Pd2TlIn2 (No. 164) was studied in PBE, where its magnetic moment equals 0.00 μB/atom.
Within r²SCAN, α-strontium pyrophosphate is found to have a magnetic moment of 0.00 μB/atom.